Sc5Si3 [P63/mcm, No. 193], In(Si), on 1 of 12 sublattice sites; PET-OMat-S (machine-learned potential); ΔE_sub: 1.33 eV
Nb8ReWMo2 [C2/m, No. 12]; r2SCAN (remark: doubtful: it includes the strain energy of another functional's geometry); formation energy referenced to the Cmmm phases of Nb4WMo and Nb4ReMo: -1.081 meV atom⁻¹
Hf4CN3 [P4/mmm, No. 123]; SevenNet-0 (machine-learned potential); mean atomic volume: 11.9 Å³/atom
Ruddlesden-Popper Ba2SnO4 [I4/mmm, No. 139], C(O) (next to 1 Sn), on 1 of 20 sublattice sites; PBEsol; total spin moment m_s of the cell: 2 μ_B; max. atomic spin moment m_s: 1.150 μ_B
Ag4Cd2SiGeS8 [Pm]; PET-OMAD-S+D3(BJ) (machine-learned potential); v_t (polycrystal): 1.747 km s⁻¹; Debye characteristic temperature from elastic data: 212.8 K
ordered Ta0.25Nb0.75As0.5P0.5 [C2, No. 5], V(As)^0 (site 2 of 2), 32-atom supercell; rev-vdW-DF2; DOS within ~0.4 eV of E_F: 0.398 states/eV per atom
LaCu2GaGe [I4mm, No. 107], Au(Ga), on 1 of 5 sublattice sites; r2SCAN; DOS within ~0.4 eV of E_F: 0.396 states/eV per atom
Ti2TaNb8(001) slab [C2/m, No. 12], 12.3 Å thick layer; HSE06; calculated band gap: 0.00 eV
PtSbAs [P213, No. 198], Sb(As)^0, 48-atom supercell; HISS; calculated max. energy gap near E_F: 0.532 eV; calculated HOMO-LUMO gap: 0.532 eV
ordered Cd0.4Zn0.6S0.6Se0.4(100) slab [Imm2, No. 44], 6.0 Å thick layer; r2SCAN; conduction band minimum below the vacuum level: 3.75 eV
MgLaCuGa [F-43m, No. 216], Pb(Mg), on 1 of 8 sublattice sites; GAM (remark: doubtful: it includes the strain energy of another functional's geometry); ΔE_sub: 0.28 eV
beta-NaBH4(001) slab [P42/nmc, No. 137], 11.6 Å thick layer; PBEsol; valence band maximum below the vacuum level: 6.75 eV
Ni5Ga2Sb(100) slab [I4/mmm, No. 139], 9.3 Å thick layer; rMS-RPBEl (remark: doubtful: it includes the strain energy of another functional's geometry); surface energy σ: 1.50 J/m2
Nb4GaTe6Se2 [Imm2], neutral Te-on-Se antisite, 26-atom cell, from the pure elements; PET-OMat-S (machine-learned potential); defect formation enthalpy ΔH_f: 0.76 eV
NiIn4 [R-3m, No. 166], Mg(In) (12-fold site), on 1 of 28 sublattice sites; r2SCAN (remark: doubtful: the cells may differ in a second way, such as a distortion that only some of them made, so their differences needn't come from the stated change); cell parameter a: 7.004 angstrom; c: 8.521 angstrom; doped-site bond distance d_avg, averaged over the 12 nearest neighbours: 3.403 angstrom; volume change per atom: -1.006 %
L10 NbIr, Al(Nb), 25% Al doping; HSE06; DOS within ~0.4 eV of E_F: 0.481 states/eV per atom
CaMg8Al4 [C2/m, No. 12], Ca(Al)^0, 26-atom supercell; r2SCAN-L; DOS within ~0.4 eV of E_F: 0.414 states/eV per atom
MgS2(110) slab [Pa-3, No. 205], 8.6 Å thick layer; HSE06; nearest-neighbor distance averaged over all atoms: 2.218 angstrom; z_max − z_min of the slab's atomic positions: 8.347 angstrom; shortest nearest-neighbor distance: 2.065 angstrom
WMo2Si6 [Fmmm]; TASK; DOS within ~0.2 eV of E_F: 0.059 states/eV per atom
Zr3PdZn2(101) slab [P4/mmm, No. 123], 12.5 Å thick layer; PBEsol; DOS within ~0.2 eV of E_F: 0.870 states/eV per atom
Sc2Cu2Zn3(100) slab [C2/m, No. 12], 8.3 Å thick layer; LDA; work function: 3.24 eV
Ta3Mo4Cr(110) slab [P4/mmm, No. 123], 6.7 Å thick layer; PBEsol; work function: 4.75 eV
La3PSe2 [C2/m, No. 12], V(Se)^0 (site 2 of 3), pure-element reservoirs, 36-atom supercell; HSE06 (remark: doubtful: it includes the strain energy of another functional's geometry); defect formation enthalpy ΔH_f: 4.75 eV
FeBi2SnO6 [P21/c], (010) surface, 12.0 Å film; PBEsol; net magnetic moment μ: 0.40 μB per atom
WGeAs(100) slab [C2/m, No. 12], 12.0 Å thick layer; HISS+SOC (remark: doubtful: it includes the strain energy of another functional's geometry); surface energy σ: 1.87 J/m2
In4Ga2AlAs7 [Cm, No. 8], V(As)^0 (site 1 of 7), pure-element reservoirs, 42-atom supercell; HSE06 (remark: doubtful: it includes the strain energy of another functional's geometry); defect formation enthalpy ΔH_f: 2.94 eV
La2PoH4 [R-3m, No. 166], Sb(Po), on 1 of 4 sublattice sites; PET-MAD-S 1.6 (machine-learned potential); ΔE_sub: 0.99 eV
MgNi4P2 [R-3m, No. 166]; PET-OMat-S (machine-learned potential) (remark: without LO-TO splitting); highest phonon wavenumber at q = 0 (without LO–TO splitting): 377 cm^-1
ordered Hf0.25Zr0.75Zn2 [P3m1, No. 156], V(Zr)^0 (next to 1 Hf, 12 Zn and 3 Zr), pure-element reservoirs, 36-atom supercell; r2SCAN; defect formation enthalpy ΔH_f: 1.61 eV
RhPt4, thin (110)-oriented layer, ~9 Å thick ({210} of the parent cubic lattice), outermost Pt replaced by Pd; HLE17; work function: 5.62 eV
MnNi5 [Cmmm, No. 65]; SevenNet-l3i5 (machine-learned potential); mean atomic volume: 11.0 Å³/atom
BaSn2O3 [Pca21, No. 29], V(O)^0 (site 3 of 3), 24-atom supercell; sX-LDA; calculated max. energy gap near E_F: 0.914 eV; calculated HOMO-LUMO gap: 0.914 eV